Simulation summary

HfMoAl (Amm2) | DFT-r2SCAN | magnetic moment per atom 0.00 μB per atom
Sc2CdN (Cmcm) | DFT-r2SCAN (remark: the magnetic order is undecided) | magnetic moment per atom 0.04 μB per atom
Tc₇Ni₉ (I4/mmm) | DFT-r2SCAN | magnetic moment per atom 0.34 μB per atom
AgZn₂InS₄ (I4̄) | r²SCAN+rVV10 | magnetic moment per atom 0.00 μB per atom
LaIn₅ (P4/mmm) | DFT-r2SCAN | magnetic moment per atom 0.00 μB per atom
CaZnSi₂As₄ (I4̄) | DFT-HSE06 | magnetic moment per atom 0.00 μB per atom
SrCu5P2 (R-3m) | DFT-r2SCAN | magnetic moment per atom 0.00 μB per atom
CaLaMnTaO₆ (Pc) | r²SCAN+U | magnetic moment per atom 0.00 μB per atom
BaRh₂Ga₂ (Fddd) | DFT-r2SCAN | magnetic moment per atom 0.00 μB per atom
Er2Mg2Ru (I4/mmm) | DFT-r2SCAN (remark: 4f moments left out) | magnetic moment per atom 0.00 μB per atom
LaCu2Sb2 (Cmcm) | r²SCAN+rVV10 | magnetic moment per atom 0.00 μB per atom
Y6CdTl5 (Cmmm) | DFT-r2SCAN (remark: the magnetic order is undecided) | magnetic moment per atom 0.09 μB per atom